Calculated properties

| Compound | Symmetry | System | Theory | Result | expt. |
|---|---|---|---|---|---|
| YbNiGeF | No. 129 | - | DFT (r2SCAN) | D_calc 8.70 g/cc; formation energy with respect to competing phases 33 meV atom⁻¹ | - |
| zinc indium selenide | No. 38 | - | optB86b-vdW | D_calc 5.30 g/cc; formation energy with respect to competing phases 35 meV atom⁻¹ | ZnIn2Se4 (tetragonal, I-4): density = 5.36 g/cm³ (directly measured, not X-ray) |
| TlZnMoO4(OH) | P21/c | - | r2SCAN+rVV10 | D_calc 5.36 g/cc; formation energy with respect to competing phases 68 meV atom⁻¹; E_coh 4.59 eV per atom | - |
| Rb4HgC16 | No. 164 | - | DFT (r2SCAN) | D_calc 2.64 g/cc; formation energy with respect to competing phases 27 meV atom⁻¹; D(EF) 0.17 per eV per atom | - |
| LuSc(BO3)2 | No. 13 | - | DFT (r2SCAN) | D_calc 5.27 g/cc; formation energy with respect to competing phases 14 meV atom⁻¹; E_coh 7.07 eV per atom | - |
| Y5Ge3 | No. 193 | - | DFT (r2SCAN) | D_calc 5.46 g/cc; formation energy with respect to competing phases -41 meV atom⁻¹; E_coh 4.96 eV per atom; D(EF) 0.49 per eV per atom | density = 5.4 g/cm³ (hexagonal) |
| calcium metaantimonate | No. 193 | - | DFT (r2SCAN) | D_calc 5.14 g/cc; formation energy with respect to competing phases 18 meV atom⁻¹; E_coh 4.74 eV per atom | - |
| La2Hg6Cd8Zn3 | No. 166 | no spin | DFT (r2SCAN) | D_calc 10.30 g/cc; E_coh 1.45 eV per atom; D(EF) 0.302 per eV per atom | - |
| InRhSe2Cl2 | P21/m | - | r2SCAN+rVV10 | D_calc 5.22 g/cc; formation energy with respect to competing phases 100 meV atom⁻¹; E_coh 3.62 eV per atom | - |
| pyrite-type rhodium ditelluride | - | - | r2SCAN+rVV10 | D_calc 8.78 g/cc; formation energy with respect to competing phases 24 meV atom⁻¹; E_coh 4.07 eV per atom; D(EF) 0.65 per eV per atom | density = 8.84 g/cm³ (pyrite, polycrystal) |
| LaRu2Si2 | No. 139 | - | DFT (r2SCAN) | D_calc 7.38 g/cc; E_coh 6.12 eV per atom; D(EF) 0.372 per eV per atom | - |
| CsKMo2S6 | No. 1 | - | DFT (r2SCAN) | D_calc 3.24 g/cc; formation energy with respect to competing phases 91 meV atom⁻¹; E_coh 4.06 eV per atom | - |
| TiAl2Si | I-4m2 | - | DFT (PBEsol) | D_calc 3.71 g/cc; D(EF) 0.26 per eV per atom | - |
| CsLiTlAsO4 | No. 36 | - | r2SCAN+rVV10 | D_calc 5.78 g/cc; E_coh 4.13 eV per atom | - |
| LiZn2Al | No. 187 | - | DFT (r2SCAN) | D_calc 4.56 g/cc; formation energy with respect to competing phases 120 meV atom⁻¹; E_coh 2.07 eV per atom; D(EF) 0.30 per eV per atom | - |
| rhombohedral aluminum trifluoride | - | - | DFT (r2SCAN) | D_calc 3.25 g/cc; formation energy with respect to competing phases -3834 meV atom⁻¹; E_coh 5.43 eV per atom | density = 3.1 g/cm³ (trigonal), cohesive energy = 510 kcal/mol (298 K) |
| Cs2CaZn2Te4 | No. 72 | - | DFT (r2SCAN) | D_calc 4.44 g/cc; E_coh 2.82 eV per atom | - |
| Ta2CAs | No. 194 | - | DFT (PBEsol) | D_calc 13.37 g/cc; D(EF) 0.31 per eV per atom | - |
| β-scandium(III) iodate | No. 173 | - | BEEF-vdW | D_calc 4.17 g/cc | - |
| LiCa2YO4 | No. 42 | - | DFT (r2SCAN) | D_calc 3.78 g/cc; E_coh 5.81 eV per atom | - |
| Zr2Te3 | No. 156 | - | r2SCAN+D4 | D_calc 6.73 g/cc; D(EF) 0.702 per eV per atom | - |
| AlH3 | Pm-3m | - | DFT (r2SCAN) | D_calc 1.28 g/cc; formation energy with respect to competing phases 25 meV atom⁻¹; E_coh 2.69 eV per atom | AlH3 (R-3c): density = 1.48 g/cm³, cohesive energy = 2.67 eV per atom |
| ZrHgH2 | No. 166 | - | DFT (r2SCAN) | D_calc 9.59 g/cc; E_coh 3.06 eV per atom; D(EF) 0.31 per eV per atom | - |
| ZrTiO4 | Pnc2 | - | DFT (PBEsol) | D_calc 5.01 g/cc | ZrTiO4 (orthorhombic, Pbcn): density = 5.15 g/cm³ (theoretical density from unit cell) |